First-principles data

compound; space group; method; volume after relaxation with a machine-learning interatomic potential instead of DFT [A^3/atom]; MLIP formation energy (MLIP-relaxed structure, no DFT relaxation) [eV per atom]; MLIP energy above competing phases (MLIP-relaxed structure, no DFT relaxation) [meV/atom]
BaYO2; R-3m; a learned potential, on a structure that the potential relaxed and DFT didn't; 16.59; -3.111; 134